Within GGA-PBEsol, Pt diffusion along the (101̄2)[12̄10] symmetric tilt grain boundary in hcp Ru (remark: the same calculation in r2SCAN missed its lab check) is found to have a diffusion barrier of the Pt_RuV_Ru pair along [12̄10] of 2.75 eV and a diffusion barrier of the Pt_RuV_Ru pair along [101̄1̄] of 3.02 eV.